Calculations on a C atom (bonded to 2 H and 2 C) of gaseous N,N-dimethylpropylamine (NMe2Pr) (isolated molecule) with RPBE ΔSCF on r2SCAN+rVV10 geometries yield a C 1s CEBE (vs. vacuum, calibrated to one measured line) of 290.42 eV and a XPS chemical shift of C 1s vs. C bonded to 4 H in CH4(g) of -0.42 eV.